Computed values

[PET-OMat-S (machine-learned potential)] In₂B₂N₃Sb [Imm2, #44]: formation energy per atom = 0.11 eV per atom
[DFT-PBEsol] MnNiP [P4/nmm, #129]: formation energy per atom = -0.61 eV per atom
[TPSS] Ti₂GeN [P6₃/mmc, #194] (remark: doubtful: it includes the strain energy of another functional's geometry): formation energy per atom = -1.28 eV per atom
[PET-OMAD-S (machine-learned potential)] TiPdZn6 [C2/m]: formation energy per atom = -0.23 eV per atom
[RPA@r2SCAN] La₂PbTiO₆ [R3, #146]: formation energy per atom = -2.96 eV per atom
[DFT-r2SCAN] Fe₈Ag [I4/mmm, #139] (remark: doubtful: it includes the strain energy of another functional's geometry): formation energy per atom = 0.14 eV per atom
[r2SCAN+rVV10] CoNi₂Al₃ [P-3m1, #164]: formation energy per atom = -0.59 eV per atom
[DFT-HSE06] Rh₅NiCu₄ [P3m1, #156]: formation energy per atom = 0.10 eV per atom
[DFT-r2SCAN] CdSiO₃ [R-3, #148]: formation energy per atom = -2.24 eV per atom; vs observed: CdSiO3 (phase not stated): formation enthalpy = -1189 kJ/mol (298 K)
[DFT-PBEsol] Ru₄Pt [Immm, #71]: formation energy per atom = 0.04 eV per atom
[MACE-MPA-0 (machine-learned potential)] KAsO₃ [Immm, #71]: formation energy per atom = -1.54 eV per atom
[MACE-MPA-0 (machine-learned potential)] ZrTlAl2 [P4/mmm]: formation energy per atom = -0.18 eV per atom
[MACE-MPA-0 (machine-learned potential)] W₅AlN₆ [P3m1, #156]: formation energy per atom = -0.34 eV per atom
[RPA@r2SCAN] TiRu₄NiAl₂ [R-3m, #166]: formation energy per atom = -0.50 eV per atom
[DFT-PBE] V₃CoAl₂B [Fd-3m, #227]: formation energy per atom = -0.41 eV per atom
[DFT (LDA)] BeHg2ZnTe4 [P-4m2] (remark: doubtful: it includes the strain energy of another functional's geometry): formation energy per atom = -0.21 eV per atom